r2SCAN+rVV10 predicts that a C atom (bonded to H and 2 N; C-N 1.33 Å) of intact adsorbed 1,2,4-triazole on dried amorphous SiO2, with strained, exposed Si and 1.4 free OH per nm² (coverage 0.69 per nm²) (remark: one small patch, and a learned potential made the glass; the surface is metastable, as it has a lower form) has a d_C-H of 1.08 Å and a vertical distance above the highest heavy atom of the adsorbate-free surface of 0.9 Å.

r2SCAN+rVV10 predicts that a C atom (in C6H17HfN2O; bonded to 3 H and C; one of 2 alike) of the adsorbed product of the step O-Hf(NEtMe)3* + H2O → O-Hf(NEtMe)2(OH)* + HNEtMe (earlier: Hf(NEtMe)4 binds at O-H and loses NEtMe as HNEtMe) on HfO$_2$(001) (monoclinic, hydroxylated, bridging OH at 7.6 nm⁻²) (coverage 0.95 × 10¹⁴ cm⁻²) (remark: the product may have lower forms) has a d_C-H of 1.09 Å, an internuclear distance of the carbon-carbon bond of 1.53 Å and a vertical distance above the highest heavy atom of the adsorbate-free surface of 2.6 Å.

r2SCAN+rVV10 gives a C atom (in CH3; bonded to 3 H, and to Al of the surface) of reacted InMe3 (split into C2H6In (on F) and CH3 (on Al)) on amorphous Al$_2$O$_3$ surface with F at an areal density of 7.2 atoms/nm² (coverage 0.90 × 10¹⁴ cm⁻²) (remark: one small patch, and a learned potential made the glass; the surface is metastable, as it has a lower form; other products may be lower) a d_C-H of 1.09 Å, a bond length between adsorbate C and surface Al of 1.94 Å and a vertical distance above the highest heavy atom of the adsorbate-free surface of 0.9 Å.

r2SCAN+rVV10 gives a C atom (in C5H13AlO; bonded to H, O and 2 C) of reacted AlMe2(OiPr) (inserted into a surface Si-Si bond) on Si(100)-(2×1), with one H on each dimer atom (coverage 0.85 per nm²) (remark: other products may be lower) a d_C-H of 1.09 Å, a d_C-O of 1.50 Å, an internuclear distance of the carbon-carbon bond of 1.51 Å and a vertical distance above the highest heavy atom of the adsorbate-free surface of 2.8 Å.